Simulation summary

Formula, Symmetry, Case, Method, Remark, Result
HfSiO₄ (hafnium silicate), "I4₁/amd, no. 141", "substitutional Zn impurity at the Hf site, M_tot = 1 μ_B at q = +1, M_tot = 0 μ_B at q = 0", DD-r2SCAN, the same atoms are lower as another defect; from an extrapolated curve; such values missed their lab check, "relaxation energy in charge state +1, from the equilibrium geometry of charge state 0 1.41 eV; S (q = +1, from the q = 0 geometry) 42"
baddeleyite-type hafnium oxide, -, "Ti–H complex (Ti_{Hf}–Hᵢ), spin state with total moment 1 μB for defect charge 0 and 0 μB for defect charge -1, metastable form of the defect at charge 0", HSE06, one charge is never the lowest (negative U); a lower electronic state was found; such values missed their lab check, "relaxation energy in charge state 0, from the equilibrium geometry of charge state -1 3.23 eV; relaxation energy in charge state -1, from the equilibrium geometry of charge state 0 2.35 eV"
wurtzite ZnO, P63mc, "N on O's site next to a vacancy of Zn, net spin 1 μB at charge +2 and 2 μB at charge +1", HISS, one charge is never the lowest (negative U); the same atoms are lower as another defect; it has rearranged away from the named sites; from an extrapolated curve; such values missed their lab check, "relaxation energy in charge state +2, from the equilibrium geometry of charge state +1 2.24 eV; relaxation energy in charge state +1, from the equilibrium geometry of charge state +2 4.21 eV"
C-type yttrium oxide, -, "substitutional Co impurity at the Y site, 6-coordinate Y site, mean Y–O bond length 2.28 Å, spin-only moments 3 μB (charge -1) and 2 μB (charge -2), charge -1 in a higher-lying local minimum", DD-r2SCAN, a lower electronic state was found; such values missed their lab check, "relaxation energy in charge state -1, from the equilibrium geometry of charge state -2 1.64 eV; relaxation energy in charge state -2, from the equilibrium geometry of charge state -1 1.60 eV"
wurtzite GaN, P63mc, "F on N's site next to Mn on Ga's site, net spin 4 μB at charge 0 and 5 μB at charge -1", HSE06, one charge is never the lowest (negative U); may be a broken-symmetry spin state; it has rearranged away from the named sites; such values missed their lab check, "relaxation energy in charge state 0, from the equilibrium geometry of charge state -1 1.27 eV; S (q = 0, from the q = -1 geometry) 61; effective vibrational quantum ħΩ at charge 0 along the generalized coordinate Q between charge states 0 and -1 19 meV; effective vibrational quantum ħΩ at charge -1 along the generalized coordinate Q between charge states 0 and -1 22 meV; emission linewidth at 0 K for hole capture by the -1 charge state 0.42 eV"
rutile titanium dioxide, "P4₂/mnm, no. 136", "Ti-site vacancy, M_tot = 2 μ_B at q = 0, M_tot = 1 μ_B at q = -1", HISS, one charge is never the lowest (negative U); depends on the cell's size; such values missed their lab check, "relaxation energy in charge state 0, from the equilibrium geometry of charge state -1 1.81 eV; relaxation energy in charge state -1, from the equilibrium geometry of charge state 0 1.88 eV"
α-quartz silica, -, "C–vacancy complex (C_{Si}–V_{O}), spin state with total moment 0 μB for defect charge 0 and 1 μB for defect charge -1, metastable form of the defect at charge -1", HISS, from an extrapolated curve; such values missed their lab check, "relaxation energy in charge state -1, from the equilibrium geometry of charge state 0 2.32 eV; S (q = -1, from the q = 0 geometry) 77"
α-Al2O3, R-3c, "As on Al's site, net spin 0 μB at charge 0 and 1 μB at charge -1", HSE06, such values missed their lab check, "relaxation energy in charge state 0, from the equilibrium geometry of charge state -1 2.07 eV; S (q = 0, from the q = -1 geometry) 62; effective vibrational quantum ħΩ at charge 0 along the generalized coordinate Q between charge states 0 and -1 29 meV; relaxation energy in charge state -1, from the equilibrium geometry of charge state 0 2.52 eV; S (q = -1, from the q = 0 geometry) 87; effective vibrational quantum ħΩ at charge -1 along the generalized coordinate Q between charge states 0 and -1 26 meV"
wurtzite AlN, P63mc, "vacancy of Al next to a vacancy of N, net spin 1 μB at charge +1 and 0 μB at charge 0, in a metastable form at charge 0", HISS, such values missed their lab check, "relaxation energy in charge state +1, from the equilibrium geometry of charge state 0 0.88 eV; S (q = +1, from the q = 0 geometry) 13; effective vibrational quantum ħΩ at charge +1 along the generalized coordinate Q between charge states +1 and 0 60 meV; relaxation energy in charge state 0, from the equilibrium geometry of charge state +1 0.92 eV; S (q = 0, from the q = +1 geometry) 13; effective vibrational quantum ħΩ at charge 0 along the generalized coordinate Q between charge states +1 and 0 64 meV"
diamond cubic silicon, -, "substitutional O, M_tot = 0 μ_B at q = 0, M_tot = 1 μ_B at q = -1", HISS, it has rearranged away from the named sites; a lower electronic state was found; such values missed their lab check, "relaxation energy in charge state 0, from the equilibrium geometry of charge state -1 0.16 eV; S (q = 0, from the q = -1 geometry) 11; effective vibrational quantum ħΩ at charge 0 along the generalized coordinate Q between charge states 0 and -1 14 meV; relaxation energy in charge state -1, from the equilibrium geometry of charge state 0 0.20 eV; S (q = -1, from the q = 0 geometry) 12; effective vibrational quantum ħΩ at charge -1 along the generalized coordinate Q between charge states 0 and -1 17 meV"
sinoite (disilicon dinitride oxide), -, "substitutional Cu impurity at the Si site, M_tot = 1 μ_B at q = -2, M_tot = 0 μ_B at q = -3", r2SCAN, such values missed their lab check, "relaxation energy in charge state -2, from the equilibrium geometry of charge state -3 0.94 eV; S (q = -2, from the q = -3 geometry) 25; effective vibrational quantum ħΩ at charge -2 along the generalized coordinate Q between charge states -2 and -3 30 meV; relaxation energy in charge state -3, from the equilibrium geometry of charge state -2 0.69 eV; S (q = -3, from the q = -2 geometry) 21; effective vibrational quantum ħΩ at charge -3 along the generalized coordinate Q between charge states -2 and -3 24 meV"
HfZrO₄ (HZO), "Pc, no. 7", "vacancy–H complex (V_{O}–Hᵢ), O site, 2 Hf + 1 Zr neighbours at a mean 2.11 Å, net moment 1 μB at charge +2 and 0 μB at charge +1, metastable form at charge +1", r2SCAN, one charge is never the lowest (negative U); the pair isn't bound at some charges; such values missed their lab check, "relaxation energy in charge state +2, from the equilibrium geometry of charge state +1 0.87 eV; S (q = +2, from the q = +1 geometry) 26; effective vibrational quantum ħΩ at charge +2 along the generalized coordinate Q between charge states +2 and +1 25 meV; relaxation energy in charge state +1, from the equilibrium geometry of charge state +2 0.77 eV; S (q = +1, from the q = +2 geometry) 23; effective vibrational quantum ħΩ at charge +1 along the generalized coordinate Q between charge states +2 and +1 24 meV"
α-germanium, -, "substitutional Tc, M_tot = 1 μ_B at q = 0, M_tot = 0 μ_B at q = -1", DD-r2SCAN, such values missed their lab check, "relaxation energy in charge state 0, from the equilibrium geometry of charge state -1 0.05 eV; S (q = 0, from the q = -1 geometry) 2.7; effective vibrational quantum ħΩ at charge 0 along the generalized coordinate Q between charge states 0 and -1 21 meV; relaxation energy in charge state -1, from the equilibrium geometry of charge state 0 0.06 eV; S (q = -1, from the q = 0 geometry) 2.6; effective vibrational quantum ħΩ at charge -1 along the generalized coordinate Q between charge states 0 and -1 21 meV"
beta-gallium oxide, "C2/m, no. 12", "Zr–vacancy complex (Zr_{Ga}–V_{Ga}), on a 4-coordinated Ga (⟨Ga–O⟩ = 1.84 Å) and a 6-coordinated Ga (⟨Ga–O⟩ = 2.00 Å), M = 1 μB (q = -1) and 0 μB (q = -2), metastable structure at q = -1, -2", r2SCAN, one charge is never the lowest (negative U); such values missed their lab check, "relaxation energy in charge state -1, from the equilibrium geometry of charge state -2 0.81 eV; S (q = -1, from the q = -2 geometry) 19; effective vibrational quantum ħΩ at charge -1 along the generalized coordinate Q between charge states -1 and -2 34 meV; relaxation energy in charge state -2, from the equilibrium geometry of charge state -1 1.16 eV; S (q = -2, from the q = -1 geometry) 26; effective vibrational quantum ħΩ at charge -2 along the generalized coordinate Q between charge states -1 and -2 39 meV"
4H-SiC, P63mc, "Fe on Si's site, on the hexagonal site of Si, net spin 5 μB at charge -1 and 4 μB at charge -2", HSE06, such values missed their lab check, "relaxation energy in charge state -1, from the equilibrium geometry of charge state -2 0.27 eV; S (q = -1, from the q = -2 geometry) 2.9; effective vibrational quantum ħΩ at charge -1 along the generalized coordinate Q between charge states -1 and -2 84 meV; relaxation energy in charge state -2, from the equilibrium geometry of charge state -1 0.26 eV; S (q = -2, from the q = -1 geometry) 2.8; effective vibrational quantum ħΩ at charge -2 along the generalized coordinate Q between charge states -1 and -2 83 meV"
bixbyite indium oxide, "Ia3̄, no. 206", "Ga–vacancy complex (Ga_{In}–V_{In}), In sites: CN = 6 to O, d_avg = 2.19 Å, and CN = 6 to O, d_avg = 2.19 Å, M = 1 μB (q = 0), 0 μB (q = -1)", HISS, such values missed their lab check, "relaxation energy in charge state 0, from the equilibrium geometry of charge state -1 1.60 eV; S (q = 0, from the q = -1 geometry) 44; effective vibrational quantum ħΩ at charge 0 along the generalized coordinate Q between charge states 0 and -1 33 meV; relaxation energy in charge state -1, from the equilibrium geometry of charge state 0 1.61 eV; S (q = -1, from the q = 0 geometry) 46; effective vibrational quantum ħΩ at charge -1 along the generalized coordinate Q between charge states 0 and -1 33 meV"
β-Si3N4, P63/m, "Ti on Si's site next to a vacancy of N, on the N site with 3 Si neighbours at a mean 1.73 Å, net spin 0 μB at charge +1 and 1 μB at charge 0", HISS, such values missed their lab check, "relaxation energy in charge state +1, from the equilibrium geometry of charge state 0 0.83 eV; S (q = +1, from the q = 0 geometry) 13; effective vibrational quantum ħΩ at charge +1 along the generalized coordinate Q between charge states +1 and 0 55 meV; relaxation energy in charge state 0, from the equilibrium geometry of charge state +1 0.84 eV; S (q = 0, from the q = +1 geometry) 13; effective vibrational quantum ħΩ at charge 0 along the generalized coordinate Q between charge states +1 and 0 55 meV"
MgO (magnesium oxide), "Fm3̄m, no. 225", "substitutional Au impurity at the Mg site, M_tot = 0 μ_B at q = +3, M_tot = 1 μ_B at q = +2", HSE06, such values missed their lab check, "relaxation energy in charge state +3, from the equilibrium geometry of charge state +2 1.47 eV; S (q = +3, from the q = +2 geometry) 20; effective vibrational quantum ħΩ at charge +3 along the generalized coordinate Q between charge states +3 and +2 69 meV; relaxation energy in charge state +2, from the equilibrium geometry of charge state +3 1.62 eV; S (q = +2, from the q = +3 geometry) 24; effective vibrational quantum ħΩ at charge +2 along the generalized coordinate Q between charge states +3 and +2 63 meV"
diamond (carbon), -, "substitutional In, M_tot = 1 μ_B at q = 0, M_tot = 0 μ_B at q = -1", r2SCAN, such values missed their lab check, "relaxation energy in charge state 0, from the equilibrium geometry of charge state -1 0.09 eV; S (q = 0, from the q = -1 geometry) 1.3; effective vibrational quantum ħΩ at charge 0 along the generalized coordinate Q between charge states 0 and -1 73 meV; relaxation energy in charge state -1, from the equilibrium geometry of charge state 0 0.16 eV; S (q = -1, from the q = 0 geometry) 2.0; effective vibrational quantum ħΩ at charge -1 along the generalized coordinate Q between charge states 0 and -1 78 meV"
alpha-quartz germanium dioxide, "P3₁21, no. 152", "H interstitial defect, M_tot = 0 μ_B at q = +1, M_tot = 1 μ_B at q = 0", HSE06, one charge is never the lowest (negative U); such values missed their lab check, "relaxation energy in charge state +1, from the equilibrium geometry of charge state 0 2.37 eV; S (q = +1, from the q = 0 geometry) 90; effective vibrational quantum ħΩ at charge +1 along the generalized coordinate Q between charge states +1 and 0 24 meV; effective vibrational quantum ħΩ at charge 0 along the generalized coordinate Q between charge states +1 and 0 22 meV; emission linewidth at 0 K for hole capture by the 0 charge state 0.58 eV"
rutile tin dioxide, "P4₂/mnm, no. 136", "substitutional Hg impurity at the Sn site, M_tot = 1 μ_B at q = -1, M_tot = 0 μ_B at q = -2", DD-r2SCAN, such values missed their lab check, "relaxation energy in charge state -1, from the equilibrium geometry of charge state -2 0.80 eV; S (q = -1, from the q = -2 geometry) 16; effective vibrational quantum ħΩ at charge -1 along the generalized coordinate Q between charge states -1 and -2 42 meV; relaxation energy in charge state -2, from the equilibrium geometry of charge state -1 0.91 eV; S (q = -2, from the q = -1 geometry) 18; effective vibrational quantum ħΩ at charge -2 along the generalized coordinate Q between charge states -1 and -2 42 meV"
tungstenite (tungsten disulfide), "P6₃/mmc, no. 194", "S-site vacancy, M_tot = 0 μ_B at q = 0, M_tot = 1 μ_B at q = -1", HSE06, such values missed their lab check, "relaxation energy in charge state 0, from the equilibrium geometry of charge state -1 0.10 eV; S (q = 0, from the q = -1 geometry) 6.1; effective vibrational quantum ħΩ at charge 0 along the generalized coordinate Q between charge states 0 and -1 17 meV; relaxation energy in charge state -1, from the equilibrium geometry of charge state 0 0.10 eV; S (q = -1, from the q = 0 geometry) 6.3; effective vibrational quantum ħΩ at charge -1 along the generalized coordinate Q between charge states 0 and -1 17 meV"